Computed values

O vacancy with Mg in place of Hf beside it near the interface of amorphous HfO2 on amorphous SiO2, 1.2 Å into the a-HfO<sub>2</sub> from interface 1 / DFT-HSE06 (remark: one site in one model; one charge is only metastable; the glass itself may hold the carrier; a nearby site is lower; a lower state of another sort isn't counted; this method missed its lab check) / thermodynamic transition level ε(+1/0) relative to the valence band maximum of amorphous HfO<sub>2</sub> -0.11 eV
O interstitial near the amorphous HfO<sub>2</sub>/amorphous Al<sub>2</sub>O<sub>3</sub> interface, a-HfO<sub>2</sub> side, 3.1 Å from interface 1, nearest neighbors 2 Hf and 1 O (q = +2), 3 Hf (q = -2) / TASK (remark: one site in one model; the glass itself may hold the carrier; includes a wider rearrangement of the stack; the defect moves or rebonds away from this site; not converged with the cell's size; the same calculation in HSE06 missed its lab check) / thermodynamic transition level ε(0/-2) relative to the valence band maximum of amorphous HfO<sub>2</sub> 0.49 eV